When an In atom (with a share of the trapped electrons; neighbours O at 2.10, 2.24, 2.26 and 2.38 Å; nearest metal In at 2.95 Å; 2.73 Å from the defect) at an O vacancy holding one H (charge -1; as H on metal; the missing O was bonded to 2 In and 1 Ga; nearest metals Ga at 1.6 Å, In at 2.1 Å, In at 2.7 Å, Ga at 3.5 Å and Ga at 3.6 Å) in amorphous InGaZnO4 cooled from the melt at 270 K/ps is calculated with r2SCAN ΔSCF (remark: not checked against measurements; a learned potential made the glass; it may ionize in a larger cell; metals trap two of the electrons, and in HSE06 such forms are almost never as stable as charge +1; without the cell's charged background, about 0.2 eV higher per unit of positive charge), the XPS chemical shift ΔE_b of the In 3d level relative to its mean in the defect-free film is -0.46 eV.